Simulation summary

We ran ωB97X-D3(BJ) on gaseous BCl2(Me-amd)⁻ (doublet, anion of: dichloro(N,N'-dimethylacetamidinato)borane) and found that its bond angle ∠(N–B–N) is 87 °.